DFT results

The Mg_Si defect in tetragonal tungsten disilicide (WSi2) (I4/mmm) was studied in optB86b-vdW on r²SCAN geometries (remark: not checked against measurements; may not be converged with the cell's size), where its E_sol(Mg), μ_Mg = E_bulk(Mg), μ_Si = E_bulk(Si) equals 1.09 eV. The O_i defect in tetragonal titanium trialuminide (TiAl3) (I4/mmm) (most stable configuration, O chemical potential from H2O (reactant) and H2 (product)) was studied in r²SCAN+rVV10 on rescaled r²SCAN geometries (remark: not checked against measurements), where its solution energy E_sol excluding zero-point energy equals 0.13 eV and its ZPE-corrected solution energy (ZPE from r2SCAN) equals -0.11 eV.